ZrMoN2 [P3m1] | AM05 | calculated E$_g$ 0.00 eV
PbCdSSe [P3m1, #156], +0.5% [11$\bar{2}$0] uniaxial strain | PBEsol | orientationally averaged effective hole mass (harmonic average) 0.475 m₀ | E$_{strain}$ 0.112 meV atom⁻¹ | axial stress under uniaxial loading (tensile positive) 0.281 GPa
beta-cristobalite SiO$_2$ [Fd$\bar{3}$m, #227] | r2SCAN | calculated E$_g$ 6.04 eV; vs experiment: SiO2 (phase not stated): band gap = 8.95 eV
ordered Ga$_{0.4}$Al$_{0.6}$As [R3m, #160] | PET-OMAD-S (machine-learned potential) | average volume per atom 22.8 Å^3/atom